First-principles data

Calculations on the band of the symmetric C-H stretch of CH3 bonded to Si (2 modes per cell) at the reacting site after the step O-H* + SiMe3(OMe) → O-SiMe2(OMe)* + CH4 on (101) surface of α-cristobalite SiO$_2$ with 4.9 Q³ silanols/nm² (1.6 nm² cell) with DFT-PBEsol (remark: not checked against measurements; the product may have lower forms) yield an IR intensity per cell from the dynamic dipole normal to the surface of 3.4 km/mol. With PBEsol (partly with r²SCAN force constants) + T-matrix, we obtain for Al$_{i}$ in 3C-SiC (F$\bar{4}$3m, cubic) (charge +3) (remark: not checked against measurements; the defect's scattering is probably a little low; a charged defect's resonance can depend on the cell's size) a minimum resonant phonon-scattering frequency, sharp or broad, from the phase shifts δ(ω) of 10 THz. Calculations on Cu$_{Ga}$ in zinc-blende GaSb (F$\bar{4}$3m, cubic) (net spin 1 μB at charge -1 and 0 μB at charge -2) with DFT-HSE06 (remark: depends on the cell's size; such values missed their lab check) yield a reorganization energy in charge state -1, from the optimized geometry of charge state -2 of 0.03 eV, a S (q = -1, from the q = -2 geometry) of 2.7, an effective mode energy in charge state -1, one-dimensional -1/-2 configuration coordinate of 10 meV, a reorganization energy in charge state -2, from the optimized geometry of charge state -1 of 0.04 eV, a S (q = -2, from the q = -1 geometry) of 3.0 and an effective mode energy in charge state -2, one-dimensional -1/-2 configuration coordinate of 12 meV. With LAK on r²SCAN geometries, we obtain for an In atom (bonded to 6 O; 3.34 Å from the defect) at an O vacancy (charge +2; the missing O was bonded to 1 In and 3 Zn; nearest metals Zn at 1.9 Å, Zn at 2.3 Å, Zn at 2.4 Å, In at 2.5 Å and In at 3.3 Å) in amorphous In-Zn oxide (In:Zn = 2:1) (remark: such values missed their lab check, which had only other elements; a learned potential made the glass) a nuclear quadrupole interaction constant C_Q(¹¹⁵In) of 130 MHz. Calculations on interstitial He at the 90° Shockley partial in Ge (Fd-3m) (Burgers vector 1/6⟨112⟩, line along ⟨110⟩, glide plane (111), core structure: glide set, with the single-period reconstruction, one defect per 16.1 Å of line) with dielectric-dependent r²SCAN hybrid on r²SCAN geometries (remark: the same calculation in r2SCAN missed its lab check in Si; the clean core has a lower form, which was corrected for; an electronic state is unsure) yield a defect–dislocation binding energy for q = 0, positive for attraction of 0.32 eV. With DD-r²SCAN, we obtain for Al$_{N}$ in w-AlN (net spin 0 μB at charge +4 and 1 μB at charge +3) (remark: the same atoms are lower as another defect; one charge is never the lowest (negative U); an unsure charge correction) a (4+/3+) defect level above the top of the valence band of 3.01 eV and a (4+/3+) defect level below the bottom of the conduction band of 3.64 eV. With ωB97M-V//r²SCAN+rVV10, we obtain for the reaction Sn* + 4 F* + 3 Al(CH3)3(g) → Sn vacancy + SnF(CH3)3(g) + 3 AlF(CH3)2(g) at a top Sn atom (originally bonded to 5 O and 1 F) on fluorinated (110)-oriented rutile SnO$_2$ with a surface fluorine concentration of 9.3 atoms nm⁻² (1.29 nm² cell) (remark: r2SCAN+rVV10 missed its lab check on which materials etch; sensitive to the slab's thickness) an energy change of the overall reaction per etched atom of 1.48 eV. With DFT-r2SCAN, we obtain for an O atom (bonded to 5 Zn; to 4 Zn without the defect; 3.56 Å from the defect) at an O vacancy (charge +2; the missing O was bonded to 4 Zn; nearest metals Zn at 2.3 Å, Zn at 2.4 Å, Zn at 2.6 Å, Zn at 3.3 Å and Zn at 3.4 Å) in a-Ga-Zn-O (cation ratio Ga:Zn = 1:5) (remark: such values missed their lab check; a learned potential made the glass) a ¹⁷O quadrupolar coupling constant C_Q of 2.51 MHz and an asymmetry η$_Q$ of the quadrupole coupling tensor of 0.36.